Calculated properties

Cd2 Hg3 S1 Te4 (R3m) | PET-MAD-S 1.6+D3(BJ) (machine-learned potential) | minimum optical phonon frequency ω<sub>min</sub> at the Γ point (imaginary modes negative) 11.05 cm-1
As1 Ga1 O3 (R3m) | DFT-LDA | calculated VBM–CBM gap 2.43 eV
Ag1 Cu2 Ta1 (P4/mmm) | r2SCAN meta-GGA | formation enthalpy 0.14 eV per atom
NbZr5N6 (P4/mmm) | DFT-LDA | formation enthalpy -2.05 eV per atom
Al7 Pt1 (Fm-3m) | RPA@r2SCAN | formation enthalpy -0.26 eV per atom
orthorhombic CsSnBr3 (Pnma) | DFT (PBEsol) | calculated VBM–CBM gap 2.25 eV
zinc-blende mercuric telluride, at 4 GPa | DFT (PBEsol) | longitudinal sound velocity v<sub>l</sub> (polycrystalline) 3.027 km s⁻¹ | aggregate shear-wave velocity V<sub>S</sub> 1.200 km s⁻¹ | θ<sub>D</sub> from the mean sound velocity 127.5 K; vs experiment: HgTe (F-43m) at ambient pressure: longitudinal speed of sound 2.76 km/s (298 K); HgTe (zincblende, F-43m) at ambient pressure: Debye temperature 143 K (T → 0 limit, from elastic constants, ultrasonic pulse superposition)
AgHg2LuSe2S2 (Cm) | r2SCAN meta-GGA | avg. NN distance at the Lu site (4 neighbors) 2.599 angstrom
Ag2 Ge1 Sn1 Te4 (Fmm2) | PET-OMat-S (machine-learned potential) (remark: without LO-TO splitting) | highest phonon wavenumber at q = 0 (without LO–TO splitting) 202 cm-1
ZrAgAl (P-6m2), -1.5% uniaxial strain along [0001] | r2SCAN meta-GGA | mean transverse normal strain 0.485 %
O8 Sn1 Ti3 (P-43m) | DFT (PBEsol) | cell volume per atom 9.7 Å³ per atom
B2 Co2 Ta1 (Fmmm) | PET-OMat-S (machine-learned potential) | ω<sub>max</sub>(Γ) of the simulation cell 657.2 cm-1